Pca2_1 Hf0.5Zr0.5O2:(La,Sc) with 6.25% La and 6.25% Sc on the cation sublattice and 3.12% charge-compensating V_O on the O sublattice, at zero stress, single quasirandom Hf14Zr14La2Sc2O62 supercell without domain walls, tensor axes: 1 long axis, 3 along P (P = 0 in fluorite)
functional: r2SCAN+rVV10
remark: the polar phase is strongly distorted
frozen-ion piezoelectric stress coefficient e33: 0.45 C m⁻²
internal-strain term of e33: -1.02 C m⁻²
clamped-ion elastic constant C33: 428 GPa

polar Pca2₁ phase of ZrO2 with 3.12 cat.% Zn and compensating vacancies on 1.56% of O sites, single-domain (111) epitaxial film at -2% in-plane biaxial strain, single Zr31ZnO63 SQS, 1 ∥ long axis, 3 ∥ polarization defined relative to the fluorite phase
functional: r2SCAN+rVV10
frozen-ion piezoelectric stress coefficient e33: 0.62 C m⁻²
internal-strain term of e33: -2.82 C m⁻²
clamped-ion elastic constant C33: 433 GPa